crystal & symmetry & system & theory & remark & result \\
\hline
reaction CH$_{2}$C(a) → CHC(a) + H(a) on IrSi(011), Si termination, b < a < c axis convention & - & - & harmonic transition-state theory on optB88-vdW//rev-vdW-DF2 & the same calculation in rev-vdW-DF2 missed its lab check on barriers & log10(k$_{f}$/s⁻¹) at 200 °C 1.5; log10(k$_{f}$/s⁻¹) at 300 °C 3.5; log10(k$_{f}$/s⁻¹) at 400 °C 5.0; log10 of the reverse rate coefficient in s⁻¹ per surface site at 300 °C, for unit coverages of the reacting species 7.2 \\
MoSi$_{2}$ (molybdenum silicide) & I4/mmm, tetragonal & C11b phase, under uniaxial compressive stress along [100] & DFT (r2SCAN) & not checked against measurements; in r2SCAN an instability sets in before the peak & first-peak true compressive stress of the perfect crystal 57.1 GPa; compressive engineering strain at peak stress 15.1 %; ideal strength to Young's modulus ratio 0.149 \\
gas-phase reaction Al(N(CH3)2)2(EtCp) → Al(cyclo[C(CH2)CHCHCHCH])(N(CH3)2)2 + CH3 & - & - & r²SCAN-D4//PBE0-D3(BJ) & not checked against measurements & molar enthalpy of reaction at 298 K 280.2 kJ mol⁻¹ \\
slab model of the orthorhombic Pca21 HfO$_{2}$ (110) surface (free-standing, 8 cation layers) & - & bulk P along [001], H$_{2}$O surface density of 3 per 36 Å² on each of the two faces & r²SCAN+rVV10 & not checked against measurements & surface stress f along the 5.04 Å cell axis (f > 0 for tension) -0.67 N/m; τ$_{⊥}$ (surface stress normal to the 5.04 Å cell edge, tension positive) -0.78 N/m; shear surface stress along the 5.04 Å cell edge (absolute value) 0.00 N/m \\
intermediate in the gas-phase exchange of ligands between MoOCl$_{4}$ and BH$_{3}$ to give MoH(O)Cl$_{3}$ and BH$_{2}$Cl & - & singlet state, old and new bonds both present & ωB97M-V//ωB97X-D3(BJ) & not checked against measurements & H − H(separated reactants) at 298 K -68.9 kJ mol⁻¹ \\
the second transition state in the aqueous cleavage of the Zr-O bond of Zr(OH)3-OZr(OH)3 (a cluster model of ZrO2) by HBr & - & 3 further explicit waters, etchant at 1 mol/L, its parts already together, a path on which the metal first binds the new group; at this point: Zr-O breaks & ωB97M-V/SMD//B3LYP-D4 & - & Zr-O Wiberg bond order (bond to the leaving group) 0.05; q$_{IAO}$(central Zr) 1.67 e; IAO charge on the leaving O -0.82 e \\
In-Zn-O in the amorphous phase (In:Zn at. ratio 1:3) & - & O atom (bonded to 3 Zn at 1.89 to 1.92 Å), pristine, quenched model 1 & HSE06 on r²SCAN geometries & such values missed their lab check; a learned potential made the glass & C_Q(¹⁷O) 4.04 MHz \\
one Mn atom on free-standing monolayer 1H-WSe2 with one W vacancy & - & where it lands from above & r²SCAN+rVV10 & - & Mn Bader charge 0.99 e; atomic moment of manganese by Hirshfeld analysis 2.92 μB; net spin magnetization 1 μB; distance of closest approach between Mn and Se atoms 2.44 angstrom; distance of closest approach between Mn and W atoms 3.20 angstrom \\